First-principles data

crystal, system, functional, remark, result
amorphous Al0.6Y0.4O1.5 in contact with 4H-SiC, -, r2SCAN with hybrid band edges, a learned potential made the glass, "valence band offset (VBO, barrier for holes) 2.74 eV"
P63/mmc NiSb(10-11) on P63/mmc WS2(0001), -, r2SCAN+rVV10, -, minimum distance across the interface d_min 2.13 angstrom; interface dipole -0.23 eV
I-42d MgGeP2(110) on R-3m RbSmS2(10-11), -, r2SCAN+rVV10 with HSE06 band edges, 4f levels left out, ΔE_v (MgGeP2 relative to RbSmS2) 1.03 eV; ΔE_c (MgGeP2 relative to RbSmS2) 0.03 eV
niobium-tin contact on cadmium sulfide (000-1), -, r2SCAN, -, interfacial energy γ -0.25 J m-2
HgCdTe2(112) [P-4m2] [zincblende (110)]/beryllium selenide (110) [F-43m] interface, -, r2SCAN+rVV10 with HSE06 band edges, -, ΔE_v (HgCdTe2 relative to BeSe) 0.92 eV; ΔE_c (HgCdTe2 relative to BeSe) -1.98 eV
dimolybdenum nitride (100) [I4_1/amd]/ruthenium(10-10) [P6_3/mmc] junction, -, r2SCAN+rVV10, -, interface separation energy 4.47 J m-2; minimum distance across the interface d_min 2.09 angstrom; Φ(Mo2N) − Φ(Ru) -0.86 eV
"substitutional Ga at the SiO2/Si(001) interface, Si site, dimer model", 1.69 × 10¹⁴ atoms per square centimeter, HSE06, a nearly equal site gives another shift; energies inside the insulator are largely the cost of charging the slab; an idealized interface; this method failed its lab check, "substitutional impurity energy in the bulk of the silicon, referenced to the principal interfacial site 0.09 eV; energy at the substitutional site in the third Si atomic layer relative to the main interface site 0.00 eV"
cobalt(0001) bonded to Sr-terminated strontium hafnate (101), -, r2SCAN+rVV10 with HSE06 band edges, -, φ_Bn 2.20 eV